compound, symmetry, theory, remark, lowest zone-center optical phonon frequency (negative if imaginary) [cm⁻¹]
tetragonal LiCo2GaO4, I-42m, HSE, not the ground state, 174.1